Computed values

Task: estimate the MACE-MPA-0 (machine-learned potential) result for trigonal Hf3N6SbTa2 (space group #156).
Answer: lowest optical-branch frequency at the BZ center (negative for an imaginary mode) -73.73 cm-1

Task: estimate the SevenNet-l3i5 (machine-learned potential) result for cubic Au2CaMn (space group #225).
Answer: lowest optical-branch frequency at the BZ center (negative for an imaginary mode) 49.88 cm-1

Q: What does PBEsol give for LuHgPb (space group P63/mmc)?
A: The lowest optical-branch frequency at the BZ center (negative for an imaginary mode) is -32.39 cm-1.

Task: estimate the PET-MAD-S 1.6 (machine-learned potential) result for trigonal Ge2SSe2Sn (space group #156) (remark: doubtful: it relaxed to a cell whose proportions differ from the given one's by over 8%).
Answer: lowest optical-branch frequency at the BZ center (negative for an imaginary mode) 30.32 cm-1